an extra O atom at an interstitial site in a stack of monoclinic HfO2(001) between TiN(111) electrodes (N = 6.3×10¹³ cm⁻², inside the electrode at 3.5 Å from interface 1) was studied in r²SCAN (remark: one site in one model; the defect moves or rebonds away from this site; only metastable here), where its shortest interatomic distance from the O atom to a bonded neighbor, Ti equals 2.18 Å and its Bader effective charge of the O atom (negative = electrons gained) equals -1.46 e.

Within r²SCAN, O_i in a supercell of amorphous ZrO2 between TiN(001) electrode slabs (N = 8.6×10¹³ cm⁻², inside the electrode at 3.2 Å from interface 1) (remark: one site in one model) is found to have a shortest interatomic distance from the O atom to a bonded neighbor, Ti of 1.89 Å and a Bader effective charge of the O atom (negative = electrons gained) of -1.14 e.

Within r²SCAN, O_i in a supercell of amorphous Al2O3 between TiN(001) electrode slabs (N = 8.6×10¹³ cm⁻², inside the electrode at 2.5 Å from interface 1) (remark: one site in one model; the defect moves or rebonds away from this site) is found to have a shortest interatomic distance from the O atom to a bonded neighbor, Ti of 1.96 Å and a Bader effective charge of the O atom (negative = electrons gained) of -1.34 e.